formula & symmetry & system & measured & method & remark & mean electron effective mass [electron masses] \\
\hline
Zr$_{2}$SnPtS$_{8}$ & C2/m & - & - & GFN1-xTB (tight binding) & doubtful: it relaxed to a cell whose proportions differ from the given one's by over 8% & 0.79 \\
GeHf2SnSi2N8 & Pm & - & - & DFT (PBEsol) & - & 0.40 \\
BiSbSTe$_{2}$ & R3m & freestanding sheet, 1 layer & - & r²SCAN+rVV10 & - & 0.11 \\
In$_{2}$GaAlP$_{4}$ & Pm & - & - & DFT (PBEsol) & - & 0.13 \\
rock salt rubidium chloride & Fm$\bar{3}$m & - & electron mass 1.03 m_e (polaron mass, cyclotron resonance) & DFT (PBEsol) & - & 0.42 \\
MgCdSi2As4 & I-4 & - & - & WC & - & 0.09 \\
Y$_{2}$Sc$_{3}$InAl$_{2}$N$_{8}$ & Pm & - & - & DFT (PBEsol) & - & 0.33 \\
Sc$_{2}$InGaO$_{6}$ & R3 & - & - & DFT (PBE) & - & 0.46 \\
Sb$_{4}$Se$_{3}$Te$_{3}$ & Pm & freestanding sheet, 2 layers & - & PBE+D3(BJ) & - & 0.11 \\
Ge$_{2}$SnSiO$_{8}$ & Immm & - & - & DFT (PBEsol) & - & 0.25 \\
selenium disulfide (SeS$_{2}$) & C2 & - & - & rev-vdW-DF2 & doubtful & 0.35 \\
Na2ReI6 & R-3 & - & - & DFT (PBE) & doubtful & 0.98 \\
Li3Ga2AlO6 & C2/m & - & - & DFT (PBE) & - & 0.47 \\
zirconium molybdate (ZrMo$_{2}$O$_{8}$) & P$\bar{3}$m1 & freestanding sheet, 2 layers & - & PBE+D3(BJ) & - & 0.64 \\
ScAl2Ga3As6 & P31m & - & - & DFT (r2SCAN) & - & 0.10 \\
BaSrTiPbO$_{6}$ & Cm & - & - & SCAN & - & 0.39 \\
BVO (BiVO$_{4}$) & P4/nbm & - & - & DFT (r2SCAN) & doubtful & 0.93 \\
WSSe & R3m & freestanding sheet, 2 layers & - & optB86b-vdW & - & 0.64 \\
arsenic(III) iodide (AsI$_{3}$) & R$\bar{3}$ & - & - & PBE+D3(BJ) & - & 0.47 \\
ScInCd$_{2}$Al$_{2}$O$_{8}$ & Pm & - & - & DFT (r2SCAN) & - & 0.34 \\
YInZn2Si2N6 & P1 & - & - & DFT (PBEsol) & - & 0.27 \\
Ga$_{4}$Al$_{4}$SiGe$_{3}$O$_{20}$ & P1 & - & - & DFT (PBE) & - & 0.36 \\
2H-tungsten telluride & P6$_{3}$/mmc & freestanding sheet, 4 layers & - & rev-vdW-DF2 & - & 0.44 \\
SiGeC4N8 & P-43m & - & - & WC & - & 1.13 \\
thorium tritelluride (ThTe$_{3}$) & P2$_{1}$/m & - & - & rVV10 & doubtful: differences from other cells or methods may come from unequal k-meshes, smearings or other settings & 0.42 \\
GeSb$_{2}$Se$_{4}$ & R3m & - & - & rev-vdW-DF2 & doubtful: the gap is so narrow that the bands may be inverted & 0.16 \\
Cd$_{2}$MgZnTe$_{4}$ & P$\bar{4}$2m & - & - & DFT (PBEsol) & - & 0.09 \\
AsPTe$_{3}$ & C2/m & freestanding sheet, 3 layers & - & DFT (r2SCAN) & - & 0.09 \\
Hf$_{3}$S$_{5}$Se & Cm & freestanding sheet, 2 layers & - & vdW-DF-cx & doubtful & 0.41 \\
Mg$_{2}$CdZn$_{3}$O$_{6}$ & Cm & - & - & DFT (PBE) & - & 0.20 \\
Mg2Cd4ZnHgTe8 & Imm2 & - & - & PBE+D3(BJ) & - & 0.06 \\
As$_{4}$SeS$_{5}$ & - & freestanding sheet & - & revTPSS & - & 0.79 \\